Calculated properties

When a C-on-Si antisite defect next to a Si vacancy (C_{Si}–V_{Si}) in β-carborundum (3C polytype, charge -1, spin 3/2, about Cs symmetry, nucleus: C with 1 C at 1.67 Å and 3 Si at 1.91 to 1.93 Å, 2.55 Å from the atom with the most spin) is calculated with DFT-HSE06, the ¹³C Fermi contact term a is 15.8 MHz, the b(¹³C) (where A∥ = a + 2b) is 1.62 MHz, the N↑ − N↓ in the atom's Voronoi cell is 0.046 electrons, the s contribution to the site's PAW-sphere spin magnetisation is 0.007 electrons and the p contribution to the site's PAW-sphere spin magnetisation is 0.024 electrons.